Within GGA-PBEsol, Cd₂STe (space group P3m1) is found to have a lattice constant a of 4.337 Å and a lattice constant c of 7.125 Å.
Within GGA-PBEsol, the Sn_{As} defect (next to 1 Al and 3 Ga) in Ga₂AlAs₃ (space group Imm2) (biaxial ε∥ = +0.75% on (001), doping level 1/15) is found to have a lattice constant a of 4.044 Å, a lattice constant b of 12.12 Å, a mean distance from the doped site to its 4 nearest neighbours of 2.585 Å and a change in volume per atom of 1.295 %.